Computed values

Calculations on a neutral S vacancy (site 1 of 2) in Sn2SSe3 [P3m1] (36-atom cell) with HSE06+D3(BJ) yield a computed largest spacing between adjacent energy levels near the Fermi level of 1.299 eV and a computed E_gap (HOMO-LUMO) of 1.299 eV. Calculations on tetragonal PtCu3(100) [I4/mmm] (3.7-Å-thick slab) with DFT (PBEsol) (remark: doubtful) yield an electronic density of states near the Fermi level (within about 0.2 eV) of 0.515 states/eV per atom. With DFT (r2SCAN), we obtain for Zn on the Ga site (site 3 of 3) in monoclinic ScRh6Ga5 [C2/m] (on 1 of 15 sublattice sites) a cell parameter a of 4.284 Å, a lattice parameter b of 12.84 Å, a c lattice constant of 6.068 Å, a doped-site bond distance d_avg, averaged over the 8 nearest neighbours of 2.618 Å and a lattice volume change on a per-atom basis of -0.173 %. With r2SCAN+rVV10, we obtain for As on the S site in tetragonal K2Na2SSe [P4mm] (on 1 of 4 sublattice sites) (remark: doubtful: differences from other cells or methods may come from unequal k-meshes, smearings or other settings) a maximum spin magnetic moment on a single atom of 0.561 μB.